Compound, Symmetry, Method, Theoretical energy gap [eV]
trigonal Mn2TiS6, P-3m1, HSE06, 0.46
triclinic V3W6Mo, P-1, r2SCAN, 0.00
rhombohedral Tl5BiF8, R-3m, HSE06, 4.37
C10H12Br4O, P21, r2SCAN+rVV10, 3.47